At the DFT-r2SCAN level, an In atom (bonded to 5 O and 1 H; to 6 O without the defect; 2.14 Å from the defect) at an O vacancy holding two H (charge 0; as two H on metals; the missing O was bonded to 2 In and 2 Zn; nearest metals In at 1.9 Å, In at 2.2 Å, Zn at 2.3 Å, Zn at 2.3 Å and Ga at 3.4 Å) in amorphous InGaZnO$_4$ with a low mass density of 5.24 g cm⁻³ (remark: such values missed their lab check, which had only other elements; a learned potential made the glass) shows a QCC C_Q for In-115 of -242 MHz and an electric-field-gradient (EFG) asymmetry η of 0.79.